{"formula": "β-Al0.25In0.25Ga1.5O3/β-AlGaO3 (substrate: β-Ga2O3(001))", "xc": "a dielectric-dependent hybrid + SOC", "remark": "this method failed a lab check: barrier for holes", "valence band offset of β-Al0.25In0.25Ga1.5O3 with respect to β-AlGaO3 [eV]": 0.142}
{"formula": "cubic CaF2(111)/monoclinic LaNbO4(110) junction, fit 2", "xc": "r2SCAN+rVV10", "work of separation [J m-2]": 0.661, "smallest cross-interface atomic separation [Å]": 2.40, "interface dipole Δ [eV]": 0.611}
{"formula": "Li on top of Si(110)", "xc": "r2SCAN", "interfacial energy σ [J m-2]": -0.495}
{"formula": "trigonal MgCl2(0001) deposited on tetragonal PtS(110), fit 2", "xc": "r2SCAN+rVV10 with HSE06 band edges", "valence band offset of MgCl2 with respect to PtS [eV]": -2.87, "conduction band offset of MgCl2 with respect to PtS [eV]": 2.56}
{"formula": "WTiC2", "sg": "P4/mmm", "xc": "PBEsol", "G-modulus [GPa]": 229, "E [GPa]": 561}
{"formula": "hexagonal BeO(10-10) deposited on paraelectric BaAl2O4(0001)", "xc": "r2SCAN+rVV10 with HSE06 band edges", "valence band offset of BeO with respect to BaAl2O4 [eV]": 0.00125, "conduction band offset of BeO with respect to BaAl2O4 [eV]": 3.96}
{"formula": "scheelite-type CaZnF4(001)/orthorhombic GeAsSe(001) junction", "xc": "r2SCAN+rVV10", "work of separation [J m-2]": 0.361, "smallest cross-interface atomic separation [Å]": 3.02, "interface dipole Δ [eV]": 0.622}
{"formula": "In0.4375Ga0.5625As0.625P0.375/In0.4375Al0.5625P on GaAs(001)", "xc": "HSE06 + SOC", "valence band offset of In0.4375Ga0.5625As0.625P0.375 with respect to In0.4375Al0.5625P [eV]": 0.744, "calculated bandgap of In0.4375Ga0.5625As0.625P0.375 [eV]": 1.20}